harmonic transition-state theory on r2SCAN+rVV10//rev-vdW-DF2 run on the reaction SiClI3* → SiClI2* + I* on Ni-terminated δ-Ni2Si(100) (axes b < a < c) (remark: the same calculation in rev-vdW-DF2 missed its lab check on barriers; the saddle has no imaginary mode on a rigid slab; the barrier may be too low, as DFT didn't follow the whole path; the saddle is mainly another motion than the bond's breaking) finished: 200 °C forward rate constant, log10(k/s⁻¹) = 11.5, 300 °C forward rate constant, log10(k/s⁻¹) = 11.7, 400 °C forward rate constant, log10(k/s⁻¹) = 11.9, log10 of the reaction probability per gas-surface collision at 300 °C = 0.0
scalar-relativistic ωB97M-V run on single gas-phase pair of neutral Co and Cd atoms, lowest electronic state found, head-on collision, by centre-of-mass energy (remark: not checked against measurements) finished: distance of closest approach at 1 eV = 2.123 angstrom, distance of closest approach at 3 eV = 1.909 angstrom, distance of closest approach at 10 eV = 1.637 angstrom, distance of closest approach at 30 eV = 1.377 angstrom, distance of closest approach at 100 eV = 1.089 angstrom, distance of closest approach at 300 eV = 0.837 angstrom
rev-vdW-DF2 run on N in place of one Al atom 4.2 Å below the Al/Ni-terminated NiAl(110) surface, N relaxes off the site finished: Δz of N from the topmost clean-surface atoms (positive outward) = -3.07 angstrom, distance of N from the ideal lattice position = 2.12 angstrom, closest nitrogen–nickel contact distance = 1.84 angstrom, closest nitrogen–aluminum contact distance = 1.92 angstrom, Bader net atomic charge Q(N) = -1.91 e, maximum host-atom displacement Δr_max = 0.51 angstrom
LDA on r2SCAN+rVV10 geometries run on 180° polarization domain wall on (10-10) in wurtzite-structure AlN, the zigzag inversion boundary IDB*, at +3% biaxial strain across the polar axis (remark: not checked against measurements) finished: γDW = 224.5 mJ/m², domain-wall migration barrier per unit area = 360.8 mJ/m²
r2SCAN with half a core hole run on a-InGaZnO (In:Ga:Zn = 2:1:2), O atom (of a hydroxyl; neighbours Zn at 1.92 Å (which has 4 O), In at 2.18 Å (5 O); H at 0.990 Å; 0.99 Å from the defect) at interstitial H (charge +1; as a hydroxyl; nearest metals Zn at 2.4 Å, In at 2.5 Å, Ga at 2.5 Å, Ga at 2.5 Å and Zn at 2.6 Å) (remark: such values missed their lab check; a learned potential made the glass) finished: change in oxygen K-edge X-ray absorption onset energy from that of the same atom without the defect = 1.39 eV, defect-induced shift of the same atom's O K-edge absorption centroid = 0.99 eV
PBEsol ΔSCF on r2SCAN+rVV10 geometries run on α-cristobalite SiO2(101) surface with 4.9 single silanol groups per nm², Cl atom (bonded to Nb; Cl-Nb 2.36 Å; one of 4 alike) of intact adsorbed NbCl5, coverage 0.61 per nm² (remark: its lab check passed, but had no case like this) finished: BE(Cl 2p3/2) relative to E_vac of the surface prior to adsorption (single-line experimental calibration) = 204.65 eV
LAK with a full core hole on r2SCAN geometries run on amorphous indium-zinc oxide (1:1 In:Zn), O atom (neighbours Zn at 1.93 Å (which has 4 O), Zn at 1.97 Å (3 O), In at 2.18 Å (5 O), In at 2.34 Å (5 O); 2.77 Å from the defect) at an O vacancy (charge 0; the missing O was bonded to 2 In and 1 Zn; nearest metals Zn at 1.7 Å, In at 1.7 Å, In at 2.1 Å, In at 3.2 Å and In at 3.4 Å) (remark: such values missed their lab check; a learned potential made the glass) finished: change in oxygen K-edge X-ray absorption onset energy from that of the same atom without the defect = -0.19 eV, defect-induced shift of the same atom's O K-edge absorption centroid = -0.06 eV
r2SCAN on HSE06 geometries run on β-Ga2O3 [C2/m], Cu on Ga's site, charge -1, spin 1/2, on the Ga site with 6 O at a mean 2.00 Å, about C1 symmetry, nucleus: O with 3 Ga at 1.85 to 2.07 Å and 1 Cu at 1.99 Å, 1.99 Å from the atom with the most spin finished: electric quadrupole interaction constant eQV_zz/h of O-17 = -2.32 MHz, spin density integrated over the atom's Voronoi cell = 0.084 electrons